DFT results

NbMo4Pt2Cu (P-4m2)
functional: HSE
average volume per atom: 15 Å³/atom